DFT results

crystal  symmetry  case  functional  result
cobalt boride (CoB₂)  P6₃/mmc  fixed RuB₂ cell  r²SCAN  density of states within about 0.2 eV of the Fermi level 0.651 states/eV per atom
A15 V3Au  Pm-3n  on the lattice of V3Ga  revTPSS  density of states within about 0.2 eV of the Fermi level 1.484 states/eV per atom; spin polarisation near the Fermi level 4.92 %; largest spin moment on one atom 0.280 μB